First-principles data

| Crystal | Space group | Theory | Result | expt. |
|---|---|---|---|---|
| MgSb2 | I4122 | HSE06 | mass density 4.787 g/cm³; average nearest-neighbor distance 2.851 angstrom; a-axis length 8.622 angstrom; c-axis length 4.999 angstrom; average distance from Sb to its 4 nearest neighbors 2.858 angstrom | - |
| Ni4MnCu3 | Fmm2 | r²SCAN | mass density 8.865 g/cm³; average nearest-neighbor distance 2.463 angstrom; a-axis length 5.038 angstrom; unit-cell parameter b 7.077 angstrom; c-axis length 10.09 angstrom; average distance from Cu to its 12 nearest neighbors 2.523 angstrom | - |
| monoclinic Cd3PBr2Cl | Pm | PBEsol | mass density 4.162 g/cm³; average nearest-neighbor distance 2.542 angstrom; a-axis length 7.020 angstrom; unit-cell parameter b 4.359 angstrom; c-axis length 7.347 angstrom; angle β between the conventional lattice vectors a and c 90.09 degrees | - |
| hexagonal YCsO2 | P63/mmc | r²SCAN | mass density 5.113 g/cm³; average nearest-neighbor distance 2.413 angstrom; a-axis length 3.550 angstrom; c-axis length 15.10 angstrom; Cs-site bond length averaged over the 2 nearest neighbours 2.680 angstrom | - |
| tetragonal Y2AsBi | P4/nmm | r²SCAN | mass density 5.947 g/cm³; average nearest-neighbor distance 2.828 angstrom; a-axis length 5.041 angstrom; c-axis length 10.15 angstrom; As-site bond length averaged over the 5 nearest neighbours 2.749 angstrom | - |
| Hg2Pb2SSeTe2 | Cmm2 | r²SCAN | mass density 6.723 g/cm³; average nearest-neighbor distance 2.746 angstrom; a-axis length 8.957 angstrom; unit-cell parameter b 9.861 angstrom; c-axis length 6.610 angstrom; Pb-site bond length averaged over the 4 nearest neighbours 3.014 angstrom | - |
| cubic ordered MoGe0.25Sn0.75 | P-43m | r²SCAN | mass density 5.892 g/cm³; average nearest-neighbor distance 2.571 angstrom; a-axis length 6.118 angstrom; Mo-site bond length averaged over the 4 nearest neighbours 2.652 angstrom | - |
| CsCd2BO3BrCl | R3 | HSE06 | mass density 3.483 g/cm³; average nearest-neighbor distance 2.043 angstrom; a-axis length 5.285 angstrom; c-axis length 31.45 angstrom; Cs-site bond length averaged over the 6 nearest neighbours 3.555 angstrom | - |
| triclinic SbAs3O4F4 | P1 | rVV10 | mass density 4.002 g/cm³; average nearest-neighbor distance 1.853 angstrom; a-axis length 5.950 angstrom; unit-cell parameter b 6.140 angstrom; c-axis length 6.466 angstrom; average distance from As to its 3 nearest neighbors 1.838 angstrom | - |
| ZrAuIn2 | P4/mmm | r²SCAN | mass density 10.45 g/cm³; average nearest-neighbor distance 3.057 angstrom; a-axis length 4.405 angstrom; c-axis length 4.240 angstrom; Au-site bond length averaged over the 12 nearest neighbours 3.076 angstrom | - |
| Sb2Se2BrCl | Pm | HSE06+D3 | mass density 4.843 g/cm³; average nearest-neighbor distance 2.796 angstrom; average distance from Cl to its 3 nearest neighbors 2.855 angstrom; average distance from Br to its 3 nearest neighbors 2.993 angstrom | - |
| tetragonal HfTi2Li3 | P4/mmm | r²SCAN | mass density 4.747 g/cm³; average nearest-neighbor distance 2.801 angstrom; a-axis length 3.239 angstrom; c-axis length 9.837 angstrom; Li-site bond length averaged over the 14 nearest neighbours 3.004 angstrom | - |
| TaS | P-6m2 | r²SCAN | mass density 11.50 g/cm³; average nearest-neighbor distance 2.514 angstrom; a-axis length 3.269 angstrom; c-axis length 3.322 angstrom; Ta-site bond length averaged over the 6 nearest neighbours 2.514 angstrom | TaS (phase not stated): density 9.2 g/cm³ |
| orthorhombic CdZn2HgSTe3 | Amm2 | r²SCAN | mass density 6.082 g/cm³; average nearest-neighbor distance 2.571 angstrom; a-axis length 4.373 angstrom; unit-cell parameter b 8.643 angstrom; c-axis length 12.41 angstrom; average distance from Hg to its 4 nearest neighbors 2.773 angstrom | - |
| orthorhombic BaPdPt2O6 | Cmmm | r²SCAN | mass density 9.395 g/cm³; average nearest-neighbor distance 2.083 angstrom; a-axis length 7.457 angstrom; unit-cell parameter b 10.68 angstrom; c-axis length 3.240 angstrom; Ba-site bond length averaged over the 8 nearest neighbours 2.613 angstrom | - |
| B2 YIr | Pm-3m | r²SCAN | mass density 11.71 g/cm³; average nearest-neighbor distance 2.958 angstrom; a-axis length 3.416 angstrom; Ir-site bond length averaged over the 8 nearest neighbours 2.958 angstrom | a = 3.4 Å |